Calculated properties

1. Ca<sub>3</sub>Cs<sub>2</sub>O<sub>16</sub>S<sub>4</sub> (P2<sub>1</sub>/c): r2SCAN meta-GGA C11 37.7 GPa, C12 18.4 GPa, C13 24.5 GPa, C22 56.6 GPa, C23 25.9 GPa, C33 94.0 GPa
2. Cl<sub>6</sub>CsInMg (P312): r²SCAN+rVV10 V/N 32 Å3/atom
3. CuSc<sub>2</sub>Zn<sub>5</sub> (Cmcm): r2SCAN meta-GGA heat of formation -0.3 eV atom⁻¹
4. F<sub>4</sub>NpO (I4/m): HSE06 hybrid DFT computed band gap 3.9 eV
5. BaGa<sub>2</sub>O<sub>7</sub>Sb<sub>2</sub> (R32): r²SCAN shifted to the HSE06 gap lowest photon energy with direct absorption coefficient α<sub>dir</sub> ≥ 1 μm⁻¹ 4.65 eV, computed absorption onset relative to the band gap 0.27 eV, lowest photon energy with direct absorption coefficient α<sub>dir</sub> ≥ 10 μm⁻¹ 4.66 eV, direct absorption coefficient at 589 nm 0.00 per μm, maximum theoretical PV efficiency for a 0.5-micrometer-thick absorber (direct absorption only) 0.0 %
6. C<sub>18</sub>H<sub>33</sub>N<sub>3</sub>O<sub>5</sub> (P1): r2SCAN meta-GGA r2SCAN E<sub>g</sub> w/o SOC 5.10 eV
7. Ba<sub>3</sub>N<sub>6</sub>Pa<sub>2</sub>Pu (C2/m): r2SCAN meta-GGA heat of formation -1.4 eV atom⁻¹
8. Co<sub>3</sub>O<sub>14</sub>P<sub>4</sub>Pb (P2<sub>1</sub>/c): r²SCAN+U shifted to the HSE06 gap index of refraction along b at a wavelength of 589 nm 1.78, principal refractive index at 589 nm (38° from a) 1.78, refractive index at 589 nm at 16° to the c axis 1.81
9. HfTa3Ni2 (Fmm2): r2SCAN meta-GGA hyperbolic spectral bandwidth Δ(ħω) 0.00 eV, average interband ε₂ between 800 and 2500 nm 53
10. Cu<sub>4</sub>Si (I4/m): r2SCAN meta-GGA real permittivity ε′ at 633 nm -8.4, imaginary permittivity ε″ at 633 nm 6.7
11. AuSi<sub>2</sub>Y (Cmcm): r2SCAN meta-GGA ε<sub>2</sub> at 0.5 eV excluding the intraband (Drude) term 55, ε<sub>2</sub> at 0.75 eV excluding the intraband (Drude) term 39, ε<sub>2</sub> at 1 eV excluding the intraband (Drude) term 33, ε<sub>2</sub> at 1.25 eV excluding the intraband (Drude) term 28, ε<sub>2</sub> at 1.5 eV excluding the intraband (Drude) term 24, ε<sub>2</sub> at 2 eV excluding the intraband (Drude) term 21
12. Cl<sub>7</sub>CsIn<sub>2</sub>Mg<sub>2</sub> (R32): r²SCAN + spin-orbit coupling hole-band spin splitting 0.00 meV, CB spin splitting 3 meV
13. AmCrO<sub>6</sub> (C2): r²SCAN+rVV10 electric field gradient V<sub>zz</sub> at Cr 4.94 ×10²¹ V/m², η of the EFG at Cr 0.17, modulus of the chromium nuclear quadrupole coupling e²Qq/h 17.9 MHz, highest NQR transition frequency for Cr 9.00 MHz
14. CInTi<sub>2</sub> (R-3m): r2SCAN meta-GGA real permittivity ε′ at 633 nm 6.2, imaginary permittivity ε″ at 633 nm 22
15. NbCoAl (Amm2): r2SCAN meta-GGA heat of formation -0.3 eV atom⁻¹
16. La8FePd2 (C2/m): r2SCAN meta-GGA largest local spin moment inside an integration sphere 0.34 μ_B